We ran DFT (PBEsol) on TiAu6Sn intermetallic (C2/m) and found that its volume per atom is 17.6 Å³ per atom.
We ran DFT (PBEsol) on MnGeS3 (Cmcm) (remark: doubtful) and found that its max. atomic spin moment ms is 3.088 μB.
When the yttrium barium silver oxide YBa2Ag3O6 (P4/mmm) is calculated with MACE-MPA-0 (machine-learned potential), the ΔEf is -1.70 eV/atom.
We ran MACE-MPA-0 (machine-learned potential) on Sr3Ta2HfO9 (P-3m1) (remark: without LO-TO splitting) and found that its highest phonon wavenumber at q = 0 (without LO–TO splitting) is 680 1/cm.
We ran r2SCAN meta-GGA on MnIrPt6 intermetallic (I4/mmm) (under biaxial strain of +2.4% in the (001) plane, other dimensions fixed) and found that its mean nearest-neighbor separation is 2.801 Å, its distance from platinum to the closest atom in its first coordination shell is 2.801 Å and its longest center-to-vertex distance in the Pt coordination polyhedron is 2.837 Å.
We ran r²SCAN+D3(BJ) on AgCuBi2O2S2 (P-4m2) and found that its absorption edge at α = 10 μm⁻¹ is 2.026 eV, its reflectance at 589 nm is 35.13 %, its refractive index at a wavelength of 589 nm is 3.806, its extinction coefficient κ (λ = 589 nm) is 0.608, its refractive index at a wavelength of 193 nm is 2.172 and its extinction coefficient κ (λ = 193 nm) is 2.086.
We ran DFT (PBEsol) on Ta5Rh4Co intermetallic (P4/mmm) and found that its electronic density of states near the Fermi level (within about 0.2 eV) is 0.805 states/eV per atom.
We ran HSE06 hybrid DFT on GaIn3AlN5 (R3m) (-2.25% uniaxial strain along [11-20], other dimensions held) and found that its calculated smallest direct gap is 1.123 eV, its E_strain is 6.062 meV atom⁻¹ and its uniaxial stress (+ tensile, − compressive) is -6.449 GPa.
When Pu4YCo3 intermetallic (I4/mcm) is calculated with r2SCAN meta-GGA (remark: doubtful), the ΔEf is -0.04 eV/atom.
We ran DFT (PBEsol) on Sn4SSe2Te (P4mm) and found that its ΔEf is -0.37 eV/atom.
We ran MACE-MPA-0+D3(BJ) (machine-learned potential) on Bi3SbSeTe5 (Pm) (+1% biaxial strain in the (001) plane) and found that its E_strain is 1.073 meV atom⁻¹ and its average of the two in-plane principal stresses (tension taken as positive) is 0.525 GPa.
When Co4Pt3Ni3 intermetallic (P3m1) is calculated with rVV10, the calculated bandgap energy is 0.00 eV.